First-principles data

ZnGaAlS2O2 (space group C2) by r2SCAN+D3(BJ) → electron effective mass 0.31 m_e
ordered WSe1.5Te0.5 (space group P-6m2) by r2SCAN+D3(BJ) (remark: doubtful) → electron effective mass 0.46 m_e
ordered YOCl0.5I0.5 (space group P4mm) by PBEsol (remark: doubtful) → electron effective mass 0.55 m_e
NaSr2LaSe4 (space group P2/m) by LDA → electron effective mass 0.43 m_e
RbGaPH (space group P6_3mc) by r2SCAN+D3(BJ) → electron effective mass 0.16 m_e
Ca3SnSe4 (space group Pm-3m) by r²SCAN → electron effective mass 0.07 m_e
WMo2S5Te (space group P3m1) by HSE06+D3(BJ) → electron effective mass 0.53 m_e
CaIn2PbCl6 (space group R3) by LDA → electron effective mass 1.30 m_e
MgTiRhIn (space group F-43m) by LDA → electron effective mass 1.22 m_e
RbCdPBr3Cl3 (space group P1) by rev-vdW-DF2 (remark: doubtful) → electron effective mass 1.77 m_e
ordered YTlS0.5Se1.5 (space group P3m1) by PBEsol (remark: doubtful) → electron effective mass 0.41 m_e
CdZn6S7 (space group R3m) by r²SCAN → electron effective mass 0.20 m_e